## MnNi5 (space group P-6m2)
PBEsol results
polycrystalline transverse sound velocity: 3.208 km s⁻¹
Debye temperature from elastic constants: 490.6 K

## BeCdGe2P4 (space group I-4, #82)
PET-OMAD-S (machine-learned potential) results
polycrystalline transverse sound velocity: 3.227 km s⁻¹
Debye temperature from elastic constants: 396.7 K

## Ba2SnO4 (space group Pbam, #55)
HSE12 results
polycrystalline transverse sound velocity: 2.493 km s⁻¹
Debye temperature from elastic constants: 325.9 K

## ordered Sr0.5Ca1.5Pt3Cu (space group R3m, #160)
PET-OMat-S (machine-learned potential) results
polycrystalline transverse sound velocity: 2.078 km s⁻¹
Debye temperature from elastic constants: 260.1 K

## MgHgBeS3 (space group Imm2, #44)
PBEsol results
polycrystalline transverse sound velocity: 2.258 km s⁻¹
Debye temperature from elastic constants: 277.3 K

## SrCaMgTe3 (space group C2/c)
PBEsol results
polycrystalline transverse sound velocity: 2.225 km s⁻¹
Debye temperature from elastic constants: 234.1 K

## CdBiS2I (space group C2/m, #12)
PBEsol results
polycrystalline transverse sound velocity: 1.720 km s⁻¹
Debye temperature from elastic constants: 192.9 K

## BaPbHfZrO6 (space group Cm)
MACE-MPA-0+D3(BJ) (machine-learned potential) results
polycrystalline transverse sound velocity: 2.149 km s⁻¹
Debye temperature from elastic constants: 295.7 K

## Na2LiInBrCl5 (space group P1, #1)
PBEsol results
polycrystalline transverse sound velocity: 1.704 km s⁻¹
Debye temperature from elastic constants: 191.1 K

## Pd3PtS4 (space group Fmmm, #69)
PBEsol results
polycrystalline transverse sound velocity: 1.788 km s⁻¹
Debye temperature from elastic constants: 228.8 K

## Fe2Co2NiPt3 (space group Fmmm)
EAM (force field) results
polycrystalline transverse sound velocity: 1.906 km s⁻¹
Debye temperature from elastic constants: 277.4 K

## ordered RuAl0.75Ga0.25 (space group Im-3m, #229)
PET-OMAD-S (machine-learned potential) results
polycrystalline transverse sound velocity: 3.335 km s⁻¹
Debye temperature from elastic constants: 469.1 K

## ordered AlP0.125As0.875 (space group R3m, #160)
PBEsol results
polycrystalline transverse sound velocity: 3.367 km s⁻¹
Debye temperature from elastic constants: 394.9 K

## SrCa3Cd2O6 (space group C2)
PBEsol results
polycrystalline transverse sound velocity: 3.422 km s⁻¹
Debye temperature from elastic constants: 472.9 K

## PtRh2Zn (space group Cmmm, #65)
r2SCAN results
polycrystalline transverse sound velocity: 2.642 km s⁻¹
Debye temperature from elastic constants: 365.2 K

## Mg2CdZnSe4 (space group Cm)
HSE06 results
polycrystalline transverse sound velocity: 2.082 km s⁻¹
Debye temperature from elastic constants: 234.3 K